DFT results

Crystal	Space group	Method	Spin contribution to the Mo magnetic moment [μB]
delta-molybdenum mononitride	No. 186	vdW-DF2	0.00
red bronze KMo3O9	-	LDA	0.00